First-principles data

We ran r²SCAN on Yb5Ni4Ge10 in P4/mbm and found that its calculated band gap is 0.0 eV.